DFT results

reaction Ru(C2H5)Cp(CO)2* → Ru(C2H4)Cp(CO)2* + H* on Ru(10-15) precovered with 1.8 (Cp) per nm², periodic surface cell of 1.69 square nanometres by harmonic transition-state theory on rev-vdW-DF2 (remark: this method missed its lab check on clean surfaces' barriers; the barrier may be far too high, as the path may not begin at the reactant's lowest pose; may be too fast, as any rise to the separated fragments isn't counted) → log10(k_f/s⁻¹) at 200 °C 1.7, log10(k_f/s⁻¹) at 300 °C 3.5, log10(k_f/s⁻¹) at 400 °C 4.9, log₁₀ of the reaction probability per gas-surface collision at 300 °C, without blocking by the layer 0.0
O vacancy with added 2 H near the interface of SiO2 on Si(001) (model 2), z = 1.4 Å into amorphous SiO₂, with z = 0 at interface 1 by r²SCAN (remark: one site in one model; this method missed its lab check) → Si-H bond length, charge state 0 1.460 Å, harmonic ν(Si-H) at charge state 0 2353 cm⁻¹, anharmonic Si-H stretch wavenumber, charge state 0 2294 cm⁻¹, harmonic Si–²H stretching frequency, charge state 0 1693 cm⁻¹, anharmonic Si-D stretch wavenumber at charge state 0 1662 cm⁻¹
atomic Cl adsorbed on Co/Si-terminated CoSi(100) precovered with 2.6 acac per nm², 1.56 nm² cell, acac: acetylacetonate by r2SCAN+rVV10//rev-vdW-DF2 (remark: the same calculation in rev-vdW-DF2 missed its lab check on clean surfaces; the slab's lower magnetic state isn't used) → binding energy to the surface (negative if bound) -3.39 eV
amorphous indium gallium zinc oxide with an atomic ratio of In:Ga:Zn = 2:1:3, In atom (bonded to 6 O at 2.15 to 2.30 Å), non-defective cell, melt-quench realization 4 by r²SCAN (remark: such values missed their lab check, which had only other elements; a learned potential made the glass) → C_Q(¹¹⁵In) 160 MHz, asymmetry parameter of the nuclear quadrupole interaction 0.40
V₂N in P3̄1m, substitutional Sn impurity at the vanadium site, chemical-potential range limited by precipitation of the pure elements or by vacancies forming spontaneously, without other compounds as competing phases by r²SCAN (remark: not checked against measurements) → solution energy of Sn under V-rich conditions, relative to bulk Sn 4.44 eV, solution energy of Sn under N-rich conditions, relative to bulk Sn 2.79 eV
rutile TiO2 with 1 Sb for Ti and 1 N for O in 16 formula units, lowest arrangement found, stress-free, space group Cm, the ideal rutile cell's axes a ≤ b, single domain at 0 K and fixed strain by GGA-PBEsol (remark: the same calculation in r2SCAN+rVV10 missed its lab check; functionals disagree on whether it's polar; the cell is polar, so this may be a frozen ferroelectric's response; undoped rutile TiO2 comes out much too soft) → average total (electronic + ionic) dielectric constant 290, static dielectric constant ε_0 in the a direction 228, b-axis static k value 228, total (ionic + electronic) dielectric constant in the c direction 414
the aqueous oxidation of the In-Sb bond of InCl2(H2O)-SbH2 (a cluster model of InSb) by Br2, 3 further explicit waters, etchant at 1 mol/L, multistep oxidation by ωB97M-V/SMD//B3LYP-D4 (remark: this method missed its lab check; includes the metal's uptake of water; the metal may hold too few waters) → ΔE_elec of the reactant complex vs. separated reactants -48.9 kJ/mol, electronic energy of the intermediate relative to the separated reactants (with the bond whole and no new group other than water on the metal after the oxidant has split) -257.5 kJ/mol, electronic energy change from the isolated reactants to the product complex -308.8 kJ/mol
(2×1) Si(100) with one hydrogen atom chemisorbed on each atom of the surface dimers, etch step (*Si)2(*SiH)Si• + BCl3(g) → (*Si)2(*SiH)SiCl + BCl2(g) (the dangling bond taking Cl from BCl3), lateral cell size: 1.18 nm² by rev-vdW-DF2//r2SCAN+rVV10 (remark: r2SCAN+rVV10 missed its lab check on barriers; semilocal DFT tends to lower or remove radicals' barriers) → E(TS) − E(adsorbed reactants) 1.24 eV, ΔE_TS vs. isolated reactants 0.62 eV, reverse activation energy relative to the adsorbed products 0.01 eV, overall E_a (max. rise from any state to a later one, incl. desorption) 1.46 eV